Simulation summary

## CrFeIr in P6̄m2
r2SCAN results
closest Cr–Fe contact distance: 2.39 angstrom
closest Ir–Ir contact distance: 2.64 angstrom

## UMo5O16 in P2
r²SCAN+U results
energy above the ground-state hull: 0.0 meV atom⁻¹
mass per unit volume: 5.51 g/cm3

## PbCu(HF₂)F₄ in P1̄
r2SCAN results
energy above the ground-state hull: 71 meV atom⁻¹
E_coh per atom: 3.52 eV atom⁻¹
mass per unit volume: 5.63 g/cm3
spin-orbit-corrected formation energy per atom: -1.889 eV atom⁻¹

## U2RhC2 in I4/mmm
r2SCAN results
R at λ = 450 nm: 50 %
R at λ = 550 nm: 49 %
R at λ = 633 nm: 51 %
R at λ = 650 nm: 52 %